Crystal, Symmetry, Functional, Result
Sn₂Rh₃La, Imma, DFT-r2SCAN, mean net atomic charge of La from Bader analysis 1.61 e; mean net atomic charge of Rh from Bader analysis -0.78 e; mean net atomic charge of Sn from Bader analysis 0.37 e
C₁₄H₁₆CuN₄O₅, P1̄, r²SCAN+rVV10, mean net atomic charge of N from Bader analysis -1.31 e; mean net atomic charge of H from Bader analysis 0.12 e; mean net atomic charge of Cu from Bader analysis 1.19 e; mean net atomic charge of C from Bader analysis 0.58 e; mean net atomic charge of O from Bader analysis -1.21 e
VMn₂Br₆, C2/m, r²SCAN+U+rVV10, mean net atomic charge of Mn from Bader analysis 1.35 e; mean net atomic charge of V from Bader analysis 1.35 e; mean net atomic charge of Br from Bader analysis -0.67 e
InCdCsI₄, P2₁/m, r²SCAN+rVV10, mean net atomic charge of Cs from Bader analysis 0.84 e; mean net atomic charge of Cd from Bader analysis 0.79 e; mean net atomic charge of In from Bader analysis 0.65 e; mean net atomic charge of I from Bader analysis -0.57 e
Ti4VCo5, P4/mmm, DFT-r2SCAN, mean net atomic charge of Ti from Bader analysis 1.32 e; mean net atomic charge of V from Bader analysis 0.87 e; mean net atomic charge of Co from Bader analysis -1.23 e
Sn₃ZnAg₄Sr₂, P4̄m2, DFT-r2SCAN, mean net atomic charge of Sr from Bader analysis 1.42 e; mean net atomic charge of Ag from Bader analysis -0.57 e; mean net atomic charge of Zn from Bader analysis 0.08 e; mean net atomic charge of Sn from Bader analysis -0.22 e
Pb4Zr3TiO12, Cm, DFT-r2SCAN, mean net atomic charge of Pb from Bader analysis 1.38 e; mean net atomic charge of Zr from Bader analysis 2.66 e; mean net atomic charge of Ti from Bader analysis 2.30 e; mean net atomic charge of O from Bader analysis -1.32 e
BaZn₂B₂O₆, P1̄, DFT-r2SCAN, mean net atomic charge of Ba from Bader analysis 1.67 e; mean net atomic charge of Zn from Bader analysis 1.34 e; mean net atomic charge of B from Bader analysis 2.41 e; mean net atomic charge of O from Bader analysis -1.53 e
MnTbSi, Pnma, DFT-r2SCAN, mean net atomic charge of Tb from Bader analysis 1.42 e; mean net atomic charge of Mn from Bader analysis 0.18 e; mean net atomic charge of Si from Bader analysis -1.60 e
Pt₁₂Ca₂Ge₇, P3̄, DFT-r2SCAN, mean net atomic charge of Ca from Bader analysis 1.45 e; mean net atomic charge of Pt from Bader analysis -0.59 e; mean net atomic charge of Ge from Bader analysis 0.60 e
Fe₃Y, P6₃/mmc, DFT-r2SCAN, mean net atomic charge of Y from Bader analysis 1.50 e; mean net atomic charge of Fe from Bader analysis -0.50 e
Ga₅Rh₂Mg, Immm, DFT-r2SCAN, mean net atomic charge of Mg from Bader analysis 1.59 e; mean net atomic charge of Rh from Bader analysis -1.21 e; mean net atomic charge of Ga from Bader analysis 0.17 e
Fe₁₂CrGe₃, Pm3̄m, DFT-r2SCAN, mean net atomic charge of Cr from Bader analysis 0.55 e; mean net atomic charge of Fe from Bader analysis 0.04 e; mean net atomic charge of Ge from Bader analysis -0.36 e
Ga₂(TeO₃)₃·3H₂O, R3c, DFT-r2SCAN, mean net atomic charge of Ga from Bader analysis 2.06 e; mean net atomic charge of H from Bader analysis 0.64 e; mean net atomic charge of Te from Bader analysis 2.37 e; mean net atomic charge of O from Bader analysis -1.26 e
BaGaO₄B, Pccn, DFT-r2SCAN, mean net atomic charge of Ba from Bader analysis 1.65 e; mean net atomic charge of Ga from Bader analysis 1.93 e; mean net atomic charge of B from Bader analysis 2.41 e; mean net atomic charge of O from Bader analysis -1.50 e
MnZrS4, P2/m, r²SCAN+rVV10, mean net atomic charge of Mn from Bader analysis 1.34 e; mean net atomic charge of Zr from Bader analysis 2.18 e; mean net atomic charge of S from Bader analysis -0.88 e
PbNiSc, P6̄2m, DFT-r2SCAN, mean net atomic charge of Sc from Bader analysis 1.52 e; mean net atomic charge of Ni from Bader analysis -0.91 e; mean net atomic charge of Pb from Bader analysis -0.61 e
PuAlAcO₆, P312, r²SCAN+U, mean net atomic charge of Al from Bader analysis 2.59 e; mean net atomic charge of Ac from Bader analysis 2.41 e; mean net atomic charge of Pu from Bader analysis 2.66 e; mean net atomic charge of O from Bader analysis -1.28 e
C12H12N2O2, P21/c, r²SCAN+rVV10, mean net atomic charge of C from Bader analysis 0.26 e; mean net atomic charge of H from Bader analysis 0.16 e; mean net atomic charge of O from Bader analysis -1.18 e; mean net atomic charge of N from Bader analysis -1.33 e
Ba3AlAs3, Pnma, r²SCAN+rVV10, mean net atomic charge of Ba from Bader analysis 1.30 e; mean net atomic charge of Al from Bader analysis 1.78 e; mean net atomic charge of As from Bader analysis -1.89 e
Ga₃Ru₄Hf, Pmmm, DFT-r2SCAN, mean net atomic charge of Hf from Bader analysis 1.62 e; mean net atomic charge of Ru from Bader analysis -0.74 e; mean net atomic charge of Ga from Bader analysis 0.45 e
GaMgSrGe₂, I4̄m2, DFT-r2SCAN, mean net atomic charge of Sr from Bader analysis 1.39 e; mean net atomic charge of Mg from Bader analysis 1.56 e; mean net atomic charge of Ga from Bader analysis -0.27 e; mean net atomic charge of Ge from Bader analysis -1.34 e
GaPt₃BaSi, Cmcm, DFT-r2SCAN, mean net atomic charge of Ba from Bader analysis 1.37 e; mean net atomic charge of Pt from Bader analysis -1.19 e; mean net atomic charge of Ga from Bader analysis 0.59 e; mean net atomic charge of Si from Bader analysis 1.62 e
AgInAlSe4, I-4, r²SCAN+rVV10, mean net atomic charge of Ag from Bader analysis 0.34 e; mean net atomic charge of In from Bader analysis 1.11 e; mean net atomic charge of Al from Bader analysis 2.20 e; mean net atomic charge of Se from Bader analysis -0.91 e
RhTi2Se6, C2/m, r²SCAN+rVV10, mean net atomic charge of Rh from Bader analysis 0.25 e; mean net atomic charge of Ti from Bader analysis 1.69 e; mean net atomic charge of Se from Bader analysis -0.60 e
Sn₂Co₂₁B₆, Fm3̄m, DFT-r2SCAN, mean net atomic charge of Co from Bader analysis 0.08 e; mean net atomic charge of Sn from Bader analysis 0.63 e; mean net atomic charge of B from Bader analysis -0.51 e
Pd8SnSb2, Cm, DFT-r2SCAN, mean net atomic charge of Pd from Bader analysis -0.25 e; mean net atomic charge of Sn from Bader analysis 0.80 e; mean net atomic charge of Sb from Bader analysis 0.61 e
Fe₅ZrP₃, Pnma, DFT-r2SCAN, mean net atomic charge of Zr from Bader analysis 1.69 e; mean net atomic charge of Fe from Bader analysis 0.28 e; mean net atomic charge of P from Bader analysis -1.04 e
Zn₁₁AuHf, C2/m, DFT-r2SCAN, mean net atomic charge of Hf from Bader analysis 1.49 e; mean net atomic charge of Au from Bader analysis -1.09 e; mean net atomic charge of Zn from Bader analysis -0.04 e
WCo₂Sr₃O₉, C2/m, r²SCAN+U, mean net atomic charge of Sr from Bader analysis 1.64 e; mean net atomic charge of Co from Bader analysis 1.73 e; mean net atomic charge of W from Bader analysis 3.17 e; mean net atomic charge of O from Bader analysis -1.28 e
NiSb3, Im-3, DFT-r2SCAN, mean net atomic charge of Ni from Bader analysis -0.24 e; mean net atomic charge of Sb from Bader analysis 0.08 e
Ir₂NiMg₃, Cmmm, DFT-r2SCAN, mean net atomic charge of Mg from Bader analysis 1.60 e; mean net atomic charge of Ni from Bader analysis -0.90 e; mean net atomic charge of Ir from Bader analysis -1.95 e